First-principles data

We ran HSE06 on Ti<sub>4</sub>IrNi<sub>3</sub> (space group R-3m) and found that its atomic volume is 13.8 A^3/atom. We ran r2SCAN+rVV10 on Cu<sub>2</sub>MnHfS<sub>4</sub> (space group I-42m) (+2% (010) biaxial strain, out-of-plane dimension fixed) and found that its harmonic mean of the directional hole effective masses is 1.476 m₀ and its largest local spin magnetic moment μ<sub>spin</sub> is 4.385 μB.